When the Mo 3d core level of Y2Mo3Ge4 (Pnma, orthorhombic) (reference: molybdenum, in space group 229) is calculated with r2SCAN meta-GGA, the E_B referred to the Fermi level is 227.58 eV, the binding energy shift ΔE_B is -0.32 eV, the initial-state component of the XPS chemical shift is -0.06 eV and the BE shift due to core-hole screening is -0.25 eV.
When the In 3d core level of Y5Pt2In4 (Pbam) (reference: indium, in space group 139) is calculated with r2SCAN meta-GGA, the E_B referred to the Fermi level is 443.52 eV, the binding energy shift ΔE_B is -0.38 eV, the initial-state component of the XPS chemical shift is -0.34 eV and the BE shift due to core-hole screening is -0.04 eV.
We ran r2SCAN meta-GGA on the Mg 2p core level of MgAu5Al (P4/mmm, tetragonal) (reference: magnesium, in space group 194) and found that its E_B referred to the Fermi level is 50.20 eV, its binding energy shift ΔE_B is 0.70 eV, its initial-state component of the XPS chemical shift is 0.15 eV and its BE shift due to core-hole screening is 0.55 eV.
We ran r2SCAN meta-GGA on the Au 4f core level of SrAuBi2 (Cmcm, orthorhombic) (reference: gold, in space group 225) and found that its E_B referred to the Fermi level is 84.54 eV, its binding energy shift ΔE_B is 0.54 eV, its initial-state component of the XPS chemical shift is 0.40 eV and its BE shift due to core-hole screening is 0.14 eV.